{"formula": "VZr2Se6", "sg": "R-3", "case": "free-standing 2D crystal, 2 ML", "xc": "BEEF-vdW", "magnetic moment [μ_B/atom]": 0.1}
{"formula": "Mn3NbHf2", "sg": "P4/mmm", "xc": "DFT-r2SCAN", "magnetic moment [μ_B/atom]": 0.4}
{"formula": "ReLi2Br6", "sg": "P-31m", "xc": "HISS", "remark": "not the ground state", "magnetic moment [μ_B/atom]": 0.3}
{"formula": "NiCo", "sg": "P-6m2", "xc": "BEEF-vdW", "magnetic moment [μ_B/atom]": 1.1, "measured": "Co0.5Ni0.5 (alloy, fcc, Fm-3m): saturation moment per atom 1.173 μB (298 K)"}
{"formula": "Pd2CeSi2(100)", "sg": "I4/mmm", "case": "8.3 Å thick", "xc": "DFT-PBEsol", "magnetic moment [μ_B/atom]": 0.1}
{"formula": "RuCoV2", "sg": "P4/mmm", "xc": "DFT (LDA)", "magnetic moment [μ_B/atom]": 0.6}
{"formula": "CoBaO3", "sg": "Cmcm", "xc": "DFT-PBEsol", "magnetic moment [μ_B/atom]": 0.2}
{"formula": "TaCr2MnO8", "case": "film with its surfaces parallel to the (010) planes, slab thickness of about 10 Å, indexed in the ordered cell, O atoms nearest the surface replaced with S", "xc": "DFT-HSE06", "remark": "doubtful: the cells may differ in a second way, such as a distortion that only some of them made, so their differences needn't come from the stated change", "magnetic moment [μ_B/atom]": 0.8}
{"formula": "Sb2CrS6", "sg": "C2/m", "case": "sheet, 1 layer", "xc": "r2SCAN+rVV10", "magnetic moment [μ_B/atom]": 0.3}
{"formula": "InRh2Fe(110)", "sg": "Fm-3m", "case": "8.7 Å thick", "xc": "DFT-PBEsol", "magnetic moment [μ_B/atom]": 1.1}
{"formula": "V3Fe2", "sg": "P4/mmm", "case": "(110) surface, 8.1 Å film", "xc": "DFT-r2SCAN", "remark": "doubtful", "magnetic moment [μ_B/atom]": 0.2}
{"formula": "Dy2O2S", "sg": "P-3m1", "xc": "DFT-PBEsol", "magnetic moment [μ_B/atom]": 2.0}